{"compound": "scandium bismuthide", "space_group": "Fm-3m, cubic", "system": "P = 16 GPa", "method": "LDA", "mean density of states in a window of roughly ±0.2 eV centred on EF [states/eV per atom]": 0.184, "average Fermi velocity [10⁵ m/s]": 7.454}
{"compound": "Ga₄AlP₄As", "space_group": "Imm2, orthorhombic", "system": "(001) plane strained biaxially by -1.6%", "method": "PET-OMat-S (machine-learned potential)", "average volume per atom [Å3/atom]": 21.0}
{"compound": "ordered Mg₀.₅Zn₀.₅O", "space_group": "P3m1, trigonal", "system": "(0001) plane strained biaxially by -2%", "method": "PET-MAD-S 1.6 (machine-learned potential)", "average volume per atom [Å3/atom]": 11.6}
{"compound": "ordered In₁.₅Ga₀.₅O₃", "space_group": "R3, rhombohedral", "system": "(0001) plane strained biaxially by -0.8%", "method": "PBEsol", "a-axis length [angstrom]": 5.337, "c lattice constant [angstrom]": 14.30, "mass density [g/cm³]": 7.203, "average nearest-neighbour interatomic distance [angstrom]": 2.040, "smallest first-neighbour distance of oxygen [angstrom]": 1.965, "longest O bond length in the first coordination shell [angstrom]": 2.264}